Calculated properties

formula, space group, system, functional, remark, result
Ir, #225, "W randomly substituted for Ir, defect-to-lattice-site ratio 2.9:100", PBEsol, -, minimum W–W nearest-neighbor distance 2.82 Å; closest W···Ir contact 2.64 Å; minimum Ir–Ir nearest-neighbor distance 2.67 Å
Co_Si substitutional defect at the (101) twin boundary of MnP-type NiSi, -, boundary loaded with 0.99 solute atoms per nm², LDA, a lower structure may exist, cobalt solute magnetic moment 0.83 Bohr magnetons
interstitial H in amorphous In-W oxide (In:W = 5:1), -, mean over 3 sites with 3 In around the site, HSE06, a learned potential made the glass; not checked against measurements; in r2SCAN it would probably ionise first at some sites, "lowest E_m for one H jump from metal to metal, charge -1 0.68 eV"
TaP, I41md, "free-standing 1.7 nm diameter [100] nanowire, 48 atoms per repeat, as Ta24P24, 300 K, current along the wire", r2SCAN, "not checked against measurements; magnetic here, unlike the bulk, perhaps spuriously", ballistic conductance at E − E_F = -0.2 eV 5.65 G₀; ballistic conductance at E − E_F = -0.1 eV 5.28 G₀; ballistic conductance at E − E_F = +0.1 eV 6.92 G₀; ballistic conductance at E − E_F = +0.2 eV 7.11 G₀
wurtzite AlN, #186, "B replacing Al complexed with a N vacancy (BAl–VN), spin state with total moment 0 μB for defect charge +3 and 1 μB for defect charge +2", r2SCAN, "such barriers missed their lab check, and real ones can be far lower", "Marcus barrier for electron capture in charge state +3 1.73 eV; classical hole capture barrier at charge +2 from the configuration coordinate diagram 0.07 eV; non-radiative hole-capture barrier by Marcus theory, starting from charge state +2 0.06 eV"
RhCl(CO)2* → Rh(CO)2* + Cl* on the Si-terminated MnP-type RhSi(011) surface (b < a < c setting) with 12.6 Si nm⁻² preadsorbed, -, A = 1.58 nm², harmonic transition-state theory on RPBE//rev-vdW-DF2, "the surface itself rearranges; an adsorbed state may be short-lived; it may split as it lands; the saddle has no imaginary mode on a rigid slab; the search may have missed a lower arrangement of the layer; the saddle is mainly another motion than the bond's breaking; may be too fast, as any rise to the separated fragments isn't counted", log10 of the forward rate constant in s⁻¹ at 200 °C 11.2; log10 of the forward rate constant in s⁻¹ at 300 °C 11.4; log10 of the forward rate constant in s⁻¹ at 400 °C 11.6
NbSi2, #180, "O at an interstitial site (O_i), most favorable position, O 2-fold coordinated by Si", r2SCAN, "rough, from a coarse k-mesh", Ω_rel 7.8 Å³
rock-salt CaO supercell with 2 of its 16 Ca atoms replaced by Sr, -, "one quasi-random cell, stress-free, space group Fmmm, pseudocubic axes a ≤ b ≤ c", r2SCAN+rVV10, this method missed its lab check, wavenumber of the soft transverse optical phonon polarised along a 253 cm^-1; frequency of the b-polarised soft phonon 253 cm^-1; frequency of the soft mode polarized along c 252 cm^-1; fraction of the a-axis ionic permittivity due to the soft mode 0.34; ratio of the soft-mode dielectric strength to the ionic permittivity along b 0.34; fractional soft-mode contribution to ε_ion along c 0.67
interstitial H in amorphous In-Sn-Zn oxide (In:Sn:Zn = 1:1:1), -, "charge +1, as a hydroxyl whose O is bonded to Zn at 2.09 Å, In at 2.16 Å, In at 2.27 Å, with the next O 1.81 Å from H", r2SCAN, a learned potential made the glass; this method's wavenumbers just missed their lab check, "ω(O-H), harmonic stretch 3328 cm^-1; O–H distance 0.986 Å; QTAIM charge of H 0.60 e"
bare m-HfO2(-111) surface, -, "C atom (bonded to 3 H and N; C-N 1.43 Å) of intact adsorbed Ta(NMe2)5, surface concentration Γ = 0.76 nm⁻²", r2SCAN on r2SCAN+rVV10 geometries, "partly dissociated, with a bond stretched by over 18%", "ground-state QTAIM charge of C 0.44 e; net Bader charge of the core-ionized carbon atom, core-hole charge included -0.73 e; increase in the adsorbate's Bader electron population with the core hole (an overestimate of the charge transfer) 0.14"
amorphous InZnO_x (In/Zn = 1/2), -, "O atom (neighbours Zn at 1.96 Å (which has 4 O), Zn at 1.98 Å (4 O), In at 2.14 Å (5 O), In at 2.46 Å (5 O); 3.73 Å from the defect) at an O vacancy (charge +2; the missing O was bonded to 5 Zn; nearest metals Zn at 2.0 Å, Zn at 2.1 Å, Zn at 2.1 Å, Zn at 2.5 Å and Zn at 2.5 Å)", r2SCAN with half a core hole, such values missed their lab check; a learned potential made the glass; includes a lasting rearrangement of the glass, "chemical shift of the O K absorption edge onset vs. the same atom with the defect absent -0.07 eV; ΔE_centroid (O K-edge XAS, relative to the same atom without the defect) -0.28 eV"
pristine rutile SnO2(110) after substitution of 2 Br for each of 4.7 O/nm², -, "removal of one surface atom as SnBr4(g), cell area 1.29 nm²", rev-vdW-DF2//r2SCAN+rVV10, not checked against measurements; an upper bound; sensitive to the slab's thickness, "energy cost of removal at the easiest site found, with any ligands abstracted from the surface 1.49 eV"
gaseous CoCp(PF3), -, name: (cyclopentadienyl)(trifluorophosphine)cobalt, binary-encounter-Bethe (BEB) theory on Hartree-Fock orbitals with an ωB97M-V threshold, not checked against measurements, total EI cross section (50 eV) 16.1 Å²; total EI cross section (70 eV) 17.9 Å²; total EI cross section (100 eV) 18.2 Å²; total EI cross section (200 eV) 15.6 Å²; total EI cross section (500 eV) 9.88 Å²; total EI cross section (1000 eV) 6.20 Å²
α-cristobalite SiO2(101) with 4.9 Q³ silanols/nm², -, "Si atom (in C6H18ClInSbSi2; bonded to 3 C and Sb; one of 2 alike) of the adsorbed product of the step O-InCl2* + Sb(SiMe3)3 → O-InCl(Sb(SiMe3)2)* + SiMe3Cl (earlier: InCl3 monomer binds at O-H and loses Cl as HCl), surface concentration Γ = 0.61 nm⁻²", PBEsol ΔSCF on r2SCAN+rVV10 geometries, "its lab check passed, but had no case like this; the product may have lower forms; less sure, as electrons probably drifted into a level that the hole pulls down", "Si 2p3/2 BE (vs. E_vac of the adsorbate-free surface, one-point calibration to experiment) 105.74 eV; Si 2p3/2 chemical shift referenced to the substrate's own Si 2p3/2 line -2.66 eV"
amorphous 3:1:1 indium-gallium-zinc oxide, -, "Zn atom (bonded to 4 O; 2.25 Å from the defect) at interstitial H (charge +1; as a hydroxyl; nearest metals Zn at 2.2 Å, In at 2.4 Å, In at 2.6 Å, Ga at 2.6 Å and In at 2.9 Å)", HSE06 on r2SCAN geometries, such values missed their lab check; a learned potential made the glass, ⁶⁷Zn NMR quadrupolar coupling parameter C_Q 21.7 MHz
[Ti(C2O4)(OH)2(H2O)2](aq) + C2H2O4(aq) = [Ti(C2O4)2(H2O)3](aq) + H2O, -, "ligand, in any protonation state: oxalate", r2SCAN-D4/SMD//B3LYP-D4 with 12 explicit outer waters, "not checked against measurements, and ωB97M-V/SMD's mean absolute error on binding constants is 2.5 log units", log K at 25 °C 3.6
SiH3CH3* → SiH2CH3* + H* on Co/Si-terminated CoSi(100) with 3.4 preadsorbed CH2CHCH2 per nm², -, A = 1.17 nm², harmonic transition-state theory on optB88-vdW//rev-vdW-DF2, "the same calculation in rev-vdW-DF2 missed its lab check on clean surfaces' barriers; the barrier may be too high, as the path starts above the reactants' lowest state; the layer rearranges into a higher form than its reference, and a lower one may exist", decadic logarithm of the reactive sticking coefficient at 300 °C in the absence of blocking by the layer -1.6
4H-SiC, -, "Sc replacing Si complexed with F at an interstitial site (Sc_Si–F_i), 4H host, S = 1/2 center on the quasi-cubic silicon lattice site, net charge -1, near-C1 geometry", HSE06, this charge is never the stable one, sum of C atomic spin populations 0.84 electrons; sum of F atomic spin populations 0.02 electrons; sum of Sc atomic spin populations 0.10 electrons; sum of Si atomic spin populations 0.04 electrons
the reaction SiH4* + Cl* → SiH3* + HCl* on Rh(211) precovered with 5.6 Cl per nm², -, 1.07 nm² cell, harmonic transition-state theory on rev-vdW-DF2, "this method missed its lab check on clean surfaces' barriers; an adsorbed state may be short-lived; only a state on top of the layer, and a chemisorbed one may have been missed; it may split as it lands; only an estimate, as no saddle converged", "lg(k_f/s⁻¹) at 200 °C, site-normalised, unit coverages 8.2; lg(k_f/s⁻¹) at 300 °C, site-normalised, unit coverages 8.7; lg(k_f/s⁻¹) at 400 °C, site-normalised, unit coverages 9.0"
"TiN(111), with a full layer of NH in the places of the next N", -, "surface N atom (bonded to H, and to C of the adsorbate; accepting 2 H bonds from N; 2.0 Å above the adsorbate-free surface's top heavy atom) beside reacted CO2 (turned into CHNO2 (with NH from the slab, on Ti)), coverage 1.08 per nm²", RPBE ΔSCF on r2SCAN+rVV10 geometries, "its lab check passed, but had no case like this; an idealized termination; other products may be lower; the hole is probably overscreened in this small cell", "binding energy of the N 1s photoemission line (zero at the Fermi level, calibrated using one measured line) 397.53 eV; N 1s chemical shift referenced to the substrate's own N 1s line 0.31 eV"
vapor-phase Mn(SiH3)(CO)4 splitting into neutral Mn(CO)4 and SiH3 fragments, -, -, ωB97M-V//ωB97X-D3(BJ), not checked against measurements; a ground state's spin is unsure, dissociation energy at 0 K 2.67 eV
gas-phase dissociation Sb(NEtMe)2(OH)⁻ → Sb(NEtMe)(OH)⁻ + NEtMe, -, -, ωB97M-V//ωB97X-D3(BJ), not checked against measurements; the ion is at best metastable, E_diss at 0 K 1.18 eV
dissociation of aqueous [Ti(C2H4NO2)2(OH)2] into H⁺ and [TiO(C2H4NO2)2(OH)]⁻, -, "ligand, in any protonation state: glycinate", ωB97M-V/SMD//B3LYP-D4 with no outer waters and a literature proton hydration energy, this method missed its lab check; the method's mean absolute error on like measurements is 4.1 log units, "dissociation constant (pKa, 25 °C) 5.4; standard free energy of reaction (ΔG°_r, 25 °C) 31.0 kJ mol⁻¹"
TaN, #189, interstitial Be (Be_i) diffusion, RPBE on r2SCAN geometries, not checked against measurements; may not be converged with the cell's size, dissolution energy of Be at the rate-limiting saddle point (reference: bulk beryllium) 5.59 eV